First-principles data

Task: estimate the PBEsol result for the (001) facet of monoclinic Nb-Au compound Nb<sub>4</sub>Au (C2/m) (16.2 Å film).
Answer: work function 3.73 eV

Q: What does PBEsol give for the (10-10) facet of hexagonal Y-Fe-Al-Sn compound Y<sub>3</sub>FeAl<sub>3</sub>Sn<sub>2</sub> (P-62m) (6.2 Å film)?
A: The density of states within about 0.2 eV of the Fermi level is 0.885 states/eV per atom.

Q: What does SCAN+rVV10 give for the (110) surface of TiMoSn (I4/mmm) (8.9 Å film) (remark: doubtful: it includes the strain energy of another functional's geometry)?
A: The surface energy is 1.83 J/m2.

Task: estimate the LDA result for the (110) surface of Cs2Rh2NiS4 (Fmmm) (7.6 Å film).
Answer: net moment 0.07 μB/atom

Q: What does HISS give for the (001) facet of triclinic Cd<sub>2</sub>CuP<sub>2</sub>O<sub>8</sub> (P-1) (6.5 Å film)?
A: The largest spin moment on one atom is 0.794 μB.

Q: What does vdW-DF3-opt2 give for the (001) facet of orthorhombic Hf-Ti-Ni compound Hf<sub>2</sub>TiNi<sub>2</sub> (Immm) (12.6 Å film) (remark: doubtful: it includes the strain energy of another functional's geometry)?
A: The surface energy is 2.38 J/m2.

Task: estimate the PET-OMAD-S+D3(BJ) (machine-learned potential) result for the (010) facet of monoclinic Ca<sub>2</sub>ZnNAs (P2<sub>1</sub>/m) (3.8 Å film).
Answer: surface energy 1.20 J/m2

Task: estimate the HSEsol result for the (100) surface of Hf2Zr3Rh3 (Immm) (6.8 Å film).
Answer: computed band gap 0.00 eV